DFT results

crystal; symmetry; system; method; remark; result
PtSSe/ZrS2 heterobilayer (top/bottom) in AbC/AcB stacking, upper layer Se-Pt-S bottom to top; -; site order bottom to top, uppercase = anion, coherently strained layers; optB86b-vdW; not checked against measurements; "E_v vs. top-surface vacuum level -6.526 eV; CBM energy referenced to the top-surface vacuum level -6.152 eV"
clean Cu(111) surface; -; "O atom (bonded to C and Hf; one of 2 alike) of intact adsorbed Hf(OtBu)4, coverage = 0.67/nm2"; PBEsol ΔSCF on r2SCAN+rVV10 geometries; not checked against measurements; core-level O 1s binding-energy shift (relative to O bonded to C and Hf in gaseous Hf(OtBu)4, after adding the adsorbate-free surface's work function) -0.36 eV
2×2 adatom structure of clean Ge(111); -; neutral Bi atom on Ge's site, 1.66 nm² surface cell; r2SCAN+rVV10; -; "mean length of the Bi atom's bonds to the host (in an adatom's place) 2.92 Å; mean length of the Bi atom's bonds to the host (in the top atomic layer (a site that bears an adatom)) 2.84 Å; mean Bi–host bond length in the top atomic layer (a threefold site) 2.71 Å; average bond distance ⟨r⟩ to the surrounding host atoms for Bi in the second atomic plane 2.75 Å; d_mean of the Bi–host bonds, Bi in the 3rd atomic layer 2.73 Å; d_avg of the Bi–host bonds with Bi in atomic layer 6 2.70 Å"
amorphous SiOₓ with x = 1.75 (modelled as Si40O70); -; reaction Si-O + H2 → Si-H + H-O of one molecule with one Si-O bond, at one 1.61 Å bond picked as typical, with the attacked Si bonded to 4 O, and the leaving O to 2 Si at an angle of 123° to the bond; r2SCAN+rVV10; "this method missed its lab check on reaction energies; the glass is a bond-switching model"; "free energy change of the reaction at 25 °C with every gaseous species at 1 bar 2.51 eV; free energy change of the reaction at 400 °C with every gaseous species at 1 bar 2.97 eV; free energy change of the reaction at 900 °C with every gaseous species at 1 bar 3.58 eV"
orthorhombic HfO2 (hafnium oxide); Pca2_1, No. 29; v(O)–Ti(Hf) center, charge -1, spin 1/2, on the O site with 4 Hf at a mean 2.18 Å, about C1 symmetry, nucleus: O with 3 Hf at 2.09 to 2.25 Å and 1 Ti at 2.13 Å, 2.13 Å from the atom with the most spin; DD-PBE0 on HSE06 geometries; the electron may be partly the host's own; "¹⁷O A_iso 1.35 MHz; ¹⁷O anisotropic HFCC A_aniso (A∥ = A_iso + 2A_aniso) -2.54 MHz; ¹⁷O quadrupolar coupling constant C_Q -1.22 MHz; net unpaired spin inside the atomic Voronoi polyhedron 0.027 electrons"
α-cristobalite SiO2(101) with 2.4 OSiMe3 and 2.4 OH per nm²; -; "N atom (in NH; bonded to H, and to C and Si of the surface; accepting an H bond from O, donating an H bond to O) of reacted NH (turned into CH4N (with CH3 from the slab, on Si)), coverage 0.61 per nm²"; r2SCAN ΔSCF on r2SCAN+rVV10 geometries; "not checked against measurements; one of several forms of this termination; other products may be lower"; "XPS chemical shift of N 1s vs. N bonded to 3 H in NH3(g) -2.00 eV; initial-state component of the N 1s binding energy shift with respect to N coordinated by 3 H atoms in gaseous NH3 0.28 eV; final-state contribution to the N 1s core-level shift relative to N bonded to 3 H in gas-phase NH3 -2.28 eV"
Ni(CH3N(CH2)CH2CH(CH3)O)* → Ni* + CH3N(CH2)CH2CH(CH3)O* on Ni(111); -; -; r2SCAN+rVV10//rev-vdW-DF2; this method puts whole depositions too far uphill; energy of reaction with all species adsorbed separately 0.25 eV
clean W(110) surface; -; "B atom (in BCl2; bonded to 2 Cl, and to 3 W of the surface) of the adsorbed product of the step BCl3 → BCl2* + Cl*, coverage = 0.88/nm2"; r2SCAN ΔSCF on r2SCAN+rVV10 geometries; "not checked against measurements; the product may have lower forms"; "B 1s BE shift from B with 3 bonded Cl neighbors in BCl3 vapor (WF of the adsorbate-free surface added) -5.40 eV; initial-state B 1s binding energy shift (vs. B bound to 3 Cl in gaseous BCl3, work function of the adsorbate-free surface added) -1.77 eV; final-state (FS) term of the B 1s CLS (ref. B bound to 3 Cl in BCl3 gas, adsorbate-free surface WF added) -3.63 eV"
amorphous InGaZnO4 surface with OH at an areal density of 6.9 nm⁻²; -; "surface O atom (bonded to H and Ga, and to Ti of the adsorbate; 1.2 Å below the adsorbate-free surface's top heavy atom) beside the adsorbed product of the step O-TiCl3* + H2O → O-TiCl2(OH)* + HCl (earlier: TiCl4 binds at O-H and loses Cl as HCl), coverage = 0.86/nm2"; r2SCAN+rVV10; "one small patch, and a learned potential made the glass; the surface is metastable, as it has a lower form; the product may have lower forms"; "length of the O–H bond 0.97 Å; length of the O–Ga bond 1.99 Å; O–Ti bond length to the adsorbate 2.01 Å"
cubic Rh (rhodium); Fm-3m, No. 225; cleavage along a (111) plane decorated with H interstitials, hydrogen sheet concentration 8.0/nm², equivalent to 1 in every 2 primitive planar cells, neutral supercell, split at an interlayer distance of 2.19 Å; DFT (r2SCAN); -; ideal work of separation (rigid, fully separated) 3.705 J/m^2
the reaction AlCpCl* → AlCl* + (Cp)* on Al/Cu-terminated θ-CuAl2(101); -; -; rev-vdW-DF2; this method puts whole depositions too far uphill; energy of reaction with all species adsorbed separately 0.10 eV
defect complex of N_O and F near the interface of amorphous HfO2 on amorphous In2O3; -; 5.5 Å into the a-In2O3 from interface 1; DFT (r2SCAN); "one site in one model; includes a wider rearrangement of the stack; a lower state of another sort isn't counted; an unsure charge correction; its depth differs with its charge; not checked against measurements"; "detachment energy of fluorine as a free atom, with the charge state staying at +5 2.53 eV; binding energy with respect to atomic F (positive = exothermic binding) at E_F = E_C of amorphous In2O3 3.60 eV"
bare Si(100), with buckled dimers (p(2×2)); -; etch step COF2(g) → COF (on 2 Si) + F (on 1 Si) (COF2 breaking its C-F bond), 1.18 nm² cell; rev-vdW-DF2//r2SCAN+rVV10; "not checked against measurements; the adsorbed state is a chemically bound adduct; the path starts from an adduct"; adsorption energy E_ads prior to reaction, with negative values for exothermic adsorption -1.44 eV
wurtzite aluminum nitride; -; Zr(Al)–Ti(Al) center, charge 0, spin 1, about Cs symmetry, nucleus: Zr with 5 N at 2.03 to 2.70 Å, part of the defect, 2.81 Å from the atom with the most spin; DD-PBE0 on HSE06 geometries; "not checked against measurements; the ground state is unsure; the sign means little, as η is near 1"; ⁹¹Zr quadrupole coupling constant C_Q 32.6 MHz
SiH4 adsorbed at 3.4 acac nm⁻² precoverage on the Si-terminated CoSi2(111) surface; -; 1.49 nm² cell, acac: acetylacetonate; rev-vdW-DF2; "the surface itself rearranges; the layer rearranges into a lower form than its reference; the layer has a lower arrangement that the search missed"; r(Si–H) within the adsorbate 1.49 Å
hydroxylated α-Al2O3(1-102) (4.1 terminal OH/nm², 4.1 bridging OH/nm²); -; "band of the O-H stretch of hydrogen-bonded OH bonded to three Al (the 2nd highest in wavenumber of 3 such; one mode per cell) at the reacting site after the step O-H* + SiMe3(NMe2) → O-SiMe3* + HNMe2, cell area 1.2 nm²"; rev-vdW-DF2; "such values missed their lab check in r2SCAN+rVV10; the product may have lower forms"; harmonic wavenumber 2720 cm⁻¹